{"formula": "rutile germanium dioxide", "case": "point defect v_O[0], neutral", "xc": "CCSD(T) embedded in RPA+", "remark": "this method missed its lab check", "formation energy with respect to 1/2 O2 in the gas phase [eV]": 5.48}
{"formula": "In3Te2Se2", "sg": "R-3m, no. 166", "case": "random solid solution", "xc": "r2SCAN+rVV10", "ΔH_mix [meV per atom]": 12.0, "mixing enthalpy interaction parameter [eV per shared site]": 0.084, "D_calc [g/cm³]": 6.34, "volume in excess of the Vegard's law prediction [%]": 1.2}